Computed values

compound, symmetry, case, theory, result
Ti2TaNi3Ge3, Amm2, on the lattice of Ti2TaPd3Ge3, PBE, average DOS within approximately ±0.2 eV of the Fermi level 0.640 states/eV per atom
NiZnInSb, "P3m1, no. 156", "biaxial ε∥ = +1.5%, (0001) plane", r2SCAN, average DOS within approximately ±0.2 eV of the Fermi level 0.373 states/eV per atom; average band velocity magnitude at EF 7.877 10⁵ m/s